First-principles data

Task: estimate the r²SCAN result for GaNbZn (space group Amm2, #38).
Answer: V/N 15.0 Å³/atom

Task: estimate the r²SCAN result for Ca2Cu6Sb5 (space group I4/mmm, #139).
Answer: V/N 21.0 Å³/atom

Task: estimate the r²SCAN result for Mo4Nb5Zn (space group P4/mmm, #123).
Answer: V/N 16.6 Å³/atom

Task: estimate the r²SCAN result for Co3SiTa2 (space group P63/mmc, #194).
Answer: V/N 12.5 Å³/atom